## Pt5SSe5Te4 (P3m1, No. 156), under biaxial strain of -3% in the (0001) plane
PBE+D3(BJ) results
(0001) out-of-plane strain: 4.818 %